Relaxed structures from a DFT study of atomic B adsorbed on Ru(0001) precovered with 23.9 B per nm²

They can include metastable forms and reference structures, such as a clean host or a free molecule. Learned potentials proposed many of the starting structures, and made any amorphous part.

A slab (B39Ru100), relaxed in rev-vdW-DF2 with the first 50 atoms held:
139
Lattice="13.5531 0 0 -6.7765 11.7373 0 0 0 22.5" pbc="T T F"
Ru 0 1.565 6
Ru 2.711 1.565 6
Ru 5.421 1.565 6
Ru 8.132 1.565 6
Ru 10.842 1.565 6
Ru -1.355 3.912 6
Ru 1.355 3.912 6
Ru 4.066 3.912 6
Ru 6.777 3.912 6
Ru 9.487 3.912 6
Ru -2.711 6.26 6
Ru 0 6.26 6
Ru 2.711 6.26 6
Ru 5.421 6.26 6
Ru 8.132 6.26 6
Ru -4.066 8.607 6
Ru -1.355 8.607 6
Ru 1.355 8.607 6
Ru 4.066 8.607 6
Ru 6.776 8.607 6
Ru -5.421 10.955 6
Ru -2.711 10.955 6
Ru 0 10.955 6
Ru 2.711 10.955 6
Ru 5.421 10.955 6
Ru 1.355 0.782 8.138
Ru 4.066 0.782 8.138
Ru 6.777 0.782 8.138
Ru 9.487 0.782 8.138
Ru 12.198 0.782 8.138
Ru 0 3.13 8.138
Ru 2.711 3.13 8.138
Ru 5.421 3.13 8.138
Ru 8.132 3.13 8.138
Ru 10.843 3.13 8.138
Ru -1.355 5.477 8.138
Ru 1.355 5.477 8.138
Ru 4.066 5.477 8.138
Ru 6.777 5.477 8.138
Ru 9.487 5.477 8.138
Ru -2.711 7.825 8.138
Ru 0 7.825 8.138
Ru 2.711 7.825 8.138
Ru 5.421 7.825 8.138
Ru 8.132 7.825 8.138
Ru -4.066 10.172 8.138
Ru -1.355 10.172 8.138
Ru 1.355 10.172 8.138
Ru 4.066 10.172 8.138
Ru 6.777 10.172 8.138
Ru 0.011 1.576 10.22
Ru 5.41 1.561 10.245
Ru 10.837 1.567 10.216
Ru 1.373 3.892 10.219
Ru 9.489 3.883 10.233
Ru 2.734 6.247 10.226
Ru -2.698 6.259 10.205
Ru -0.018 6.268 10.219
Ru 8.104 6.287 10.207
Ru -1.357 8.604 10.216
Ru 4.077 8.599 10.24
Ru 5.43 10.949 10.227
Ru 2.738 1.574 10.26
Ru 8.162 1.561 10.251
Ru -1.36 3.916 10.289
Ru 4.055 3.906 10.278
Ru 6.781 3.901 10.27
Ru 5.425 6.298 10.274
Ru -4.05 8.621 10.287
Ru 1.348 8.614 10.287
Ru 6.761 8.597 10.287
Ru -5.407 10.939 10.295
Ru 0.016 10.947 10.258
Ru -2.739 10.969 10.281
Ru 2.71 10.956 10.308
Ru 12.251 0.781 12.295
Ru 1.344 5.489 12.284
Ru 9.492 5.462 12.259
Ru 1.317 0.786 12.385
Ru 6.85 0.822 12.38
Ru -0.06 3.118 12.438
Ru 5.439 3.125 12.414
Ru 8.11 3.139 12.408
Ru 6.812 5.462 12.357
Ru -2.699 7.814 12.415
Ru -0.028 7.805 12.436
Ru 2.636 7.763 12.405
Ru -1.34 10.198 12.39
Ru 4.091 10.24 12.432
Ru 4.096 0.75 12.5
Ru 9.462 0.786 12.478
Ru 10.839 3.188 12.549
Ru -1.333 5.459 12.468
Ru 4.05 5.493 12.512
Ru 6.775 10.2 12.456
Ru 2.658 3.107 12.614
Ru 5.402 7.852 12.632
Ru 8.185 7.861 12.555
Ru 1.38 10.132 12.815
Ru -4.069 10.241 12.759
B 3.861 8.679 13.81
B 10.913 1.589 13.855
B 1.209 3.966 13.896
B -2.871 6 13.923
B 5.475 6.102 13.861
B 5.498 1.541 14.014
B 4.116 4.033 14.013
B 2.612 4.888 14.022
B -1.071 11.65 13.962
B 0.01 0.034 14.086
B 2.645 1.366 14.054
B 9.806 4.356 14.107
B 8.337 6.29 14.087
B 1.231 7.099 14.148
B -1.307 8.812 14.078
B -1.314 2.691 14.177
B -3.892 7.343 14.239
B 7.117 8.793 14.212
B 3.91 11.681 14.197
B 3.944 2.314 14.279
B 6.635 3.922 14.252
B -0.392 4.344 14.272
B -2.068 4.466 14.276
B 8.192 4.484 14.318
B 2.185 8.609 14.324
B 0.443 8.665 14.331
B -4.614 8.933 14.336
B -2.942 8.854 14.284
B 3.106 10.136 14.341
B -0.299 10.195 14.296
B -5.71 10.302 14.345
B 1.749 0.065 14.355
B 6.635 7.253 14.383
B 2.181 11.591 14.415
B 0.586 11.658 14.374
B 12.207 0.887 14.586
B 1.087 5.468 14.59
B 5.331 3.057 14.729
B 6.921 5.602 14.657

A slab (B38Ru100), relaxed in rev-vdW-DF2 with the first 50 atoms held:
138
Lattice="13.5531 0 0 -6.7765 11.7373 0 0 0 22.5" pbc="T T F"
Ru 0 1.565 6
Ru 2.711 1.565 6
Ru 5.421 1.565 6
Ru 8.132 1.565 6
Ru 10.842 1.565 6
Ru -1.355 3.912 6
Ru 1.355 3.912 6
Ru 4.066 3.912 6
Ru 6.777 3.912 6
Ru 9.487 3.912 6
Ru -2.711 6.26 6
Ru 0 6.26 6
Ru 2.711 6.26 6
Ru 5.421 6.26 6
Ru 8.132 6.26 6
Ru -4.066 8.607 6
Ru -1.355 8.607 6
Ru 1.355 8.607 6
Ru 4.066 8.607 6
Ru 6.776 8.607 6
Ru -5.421 10.955 6
Ru -2.711 10.955 6
Ru 0 10.955 6
Ru 2.711 10.955 6
Ru 5.421 10.955 6
Ru 1.355 0.782 8.138
Ru 4.066 0.782 8.138
Ru 6.777 0.782 8.138
Ru 9.487 0.782 8.138
Ru 12.198 0.782 8.138
Ru 0 3.13 8.138
Ru 2.711 3.13 8.138
Ru 5.421 3.13 8.138
Ru 8.132 3.13 8.138
Ru 10.843 3.13 8.138
Ru -1.355 5.477 8.138
Ru 1.355 5.477 8.138
Ru 4.066 5.477 8.138
Ru 6.777 5.477 8.138
Ru 9.487 5.477 8.138
Ru -2.711 7.825 8.138
Ru 0 7.825 8.138
Ru 2.711 7.825 8.138
Ru 5.421 7.825 8.138
Ru 8.132 7.825 8.138
Ru -4.066 10.172 8.138
Ru -1.355 10.172 8.138
Ru 1.355 10.172 8.138
Ru 4.066 10.172 8.138
Ru 6.777 10.172 8.138
Ru 0.009 1.577 10.22
Ru 5.417 1.557 10.222
Ru 8.159 1.565 10.241
Ru 10.839 1.571 10.209
Ru 1.378 3.89 10.229
Ru 9.492 3.889 10.232
Ru 2.741 6.239 10.238
Ru -2.696 6.263 10.213
Ru -0.015 6.264 10.226
Ru 8.104 6.287 10.208
Ru -1.357 8.617 10.242
Ru 0.022 10.937 10.238
Ru 5.425 10.949 10.23
Ru 2.732 1.575 10.256
Ru -1.356 3.916 10.291
Ru 4.055 3.897 10.279
Ru 6.783 3.907 10.264
Ru 5.419 6.295 10.284
Ru -4.057 8.615 10.292
Ru 1.358 8.608 10.289
Ru 4.073 8.599 10.253
Ru 6.758 8.595 10.289
Ru -5.418 10.931 10.297
Ru -2.745 10.953 10.254
Ru 2.708 10.952 10.296
Ru 6.835 0.782 12.289
Ru 12.237 0.782 12.296
Ru 1.359 5.475 12.3
Ru 9.487 5.461 12.271
Ru -1.349 10.2 12.332
Ru 4.134 0.73 12.391
Ru 1.302 0.773 12.379
Ru 9.449 0.802 12.447
Ru -0.051 3.116 12.446
Ru 5.471 3.075 12.405
Ru 8.121 3.14 12.398
Ru 6.806 5.465 12.357
Ru -0.025 7.807 12.43
Ru 2.629 7.766 12.423
Ru 4.061 10.256 12.444
Ru 10.847 3.198 12.544
Ru 4.054 5.445 12.549
Ru -1.323 5.46 12.466
Ru -2.693 7.822 12.451
Ru 6.753 10.195 12.46
Ru 2.672 3.065 12.641
Ru 8.187 7.862 12.559
Ru 5.372 7.861 12.676
Ru 1.325 10.148 12.796
Ru -4.082 10.264 12.762
B 10.883 1.597 13.848
B 3.805 8.731 13.838
B 1.226 3.95 13.925
B -2.854 6.021 13.912
B 5.468 6.091 13.877
B 2.711 1.25 14.006
B 5.733 1.357 13.982
B 4.149 3.865 14.027
B 13.526 0.035 14.093
B 9.839 4.369 14.125
B 2.664 4.811 14.057
B 8.335 6.3 14.108
B -1.331 8.942 14.099
B 4.14 2.056 14.172
B -1.324 2.677 14.169
B 6.688 3.862 14.225
B 1.203 7.121 14.166
B -3.892 7.364 14.25
B 7.086 8.783 14.195
B 3.77 11.726 14.227
B -0.374 4.334 14.273
B -2.044 4.48 14.283
B 8.225 4.488 14.303
B 0.399 8.698 14.319
B 2.133 8.652 14.328
B -4.641 8.946 14.336
B -2.968 8.912 14.28
B 2.989 10.209 14.322
B -5.744 10.297 14.349
B -0.358 10.29 14.337
B 1.955 11.677 14.329
B 1.693 0.076 14.39
B 7.075 0.062 14.424
B 6.647 7.222 14.381
B 12.157 0.879 14.587
B 1.136 5.473 14.59
B 6.924 5.565 14.647
B 5.429 2.925 14.693
